Calculated properties

HSE06 ΔSCF on r2SCAN geometries gives a substitutional Rh impurity at the Ga site (RhGa) in ZnGaInO4 (space group P2/m, #10) (Ga and Zn ordered in rows, charge +2, atom: Zn with 5 O at 1.95 to 2.27 Å, 3.4 Å from the defect) (remark: such values missed their lab check, which had only other elements) a change in zinc 2p binding energy from its perfect-crystal value of 0.91 eV.

HSE06 predicts that the P interstitial (P_i) in α-quartz SiO2 (remark: a lower state may be missing; the host's gap may be too narrow; this method missed its lab check) has a (0/-1) level relative to the valence band maximum of 5.25 eV and a (0/-1) level's depth below the conduction band minimum of 2.58 eV.